First-principles data

crystal & space group & system & functional & calculated E$_g$ [eV] & measured \\
\hline
α-germanium(II) selenide & Pnma & ε$_{biax}$ = -2.4% in the (100) plane & GLLB-SC & 0.57 & unstrained GeSe (orthorhombic distorted rocksalt, Pnma): band gap = 1.1 eV \\
LiLaW2O8 & I-4 & - & mBJ & 4.91 & - \\